First-principles data

Within DFT-PBEsol, P in an interstitial position in wurtzite GaN (uncharged, spin magnetic moment 1 μB) (remark: from a small supercell, whose images affect the defect strongly) is found to have a dNN(P–N) of 1.63 Å, a radial force constant of the shortest P–N pair of 31.0 eV/Å², a dNN(P–Ga) of 2.15 Å, a radial force constant of the shortest P–Ga pair of 15.3 eV/Å², a distance between P and its 2nd closest neighboring Ga atom of 2.17 Å and a k_stretch(P–Ga) for the 2nd closest Ga atom to P of 14.0 eV/Å².